We ran HISS on a nearest-neighbor Cᵢ–Oᵢ pair in 4H-silicon carbide (μ_tot(q = +2) = 0 μB, μ_tot(q = +1) = 1 μB) (remark: such values missed their lab check) and found that its vertical transition energy for radiative electron capture, initial charge state +2 is 1.89 eV, its vertical photoionisation energy for electron release from charge state +1 is 2.86 eV, its photon energy of vertical emission on hole capture at charge +1, if radiative is 0.82 eV and its vertical photoionization energy for hole emission from charge state +2 is 1.79 eV.
We ran HSE06 on a nearest-neighbor Sc_Hf–Si_Hf pair in HZO (HfZrO₄) (Pc) (polar orthorhombic phase, Hf and Zr in alternate (001) planes, charge 0, spin 1/2, about C1 symmetry, nucleus: Si with 6 O at 1.76 to 1.88 Å, part of the defect, 1.76 Å from the atom with the most spin) (remark: a lower, rearranged state exists; the isotropic part lacks core polarization) and found that its ²⁹Si A-tensor principal component of least magnitude is 32.2 MHz, its median-magnitude eigenvalue of A(²⁹Si) is 33.9 MHz and its ²⁹Si HF tensor principal value A_ii (largest in magnitude) is 34.8 MHz.